DFT results

* TiZrPb2O6 (P4mm), +2% [100] uniaxial strain: PBE energy relative to the unstrained cell 1.851 meV/atom, uniaxial stress, positive in tension 2.062 GPa
* GaIn3Te2Se2 (P3m1): PBE+D3(BJ) lowest optical phonon at the zone centre (negative if imaginary) 17.04 cm⁻¹
* TaSiGe2 (P3m1): r2SCAN density of states at the Fermi level 0.741 states/eV per atom, mean Fermi velocity 2.656 10⁵ m/s
* Co8WTaTi2 (R3m), +1% equibiaxial strain in (0001): PBE lattice constant a 4.748 Å, lattice constant c 22.89 Å, density 10.39 g/cm³, mean distance to the nearest neighbour 2.466 Å, shortest distance from Ta to its first shell of neighbours 2.730 Å, longest distance from Ta to its first shell of neighbours 2.942 Å
* Ta2WNbGe8 (Pmmm): PET-OMAD-S (machine-learned potential) lowest optical phonon at the zone centre (negative if imaginary) 106.5 cm⁻¹
* Hg3Se2Te (P-3m1): r2SCAN theoretical band gap 0.00 eV
* WRe3O12 (Pmm2), +1.6% uniaxial strain along [100], other dimensions held: rVV10 (remark: doubtful) density of states within about 0.4 eV of the Fermi level 0.347 states/eV per atom, energy relative to the unstrained cell 2.793 meV/atom
* rutile TiO2 (P42/mnm), -1.5% equibiaxial strain in (100): LDA theoretical band gap 1.88 eV [expt.: unstrained TiO2 (rutile, P42/mnm): band gap = 3.0 eV (bulk)]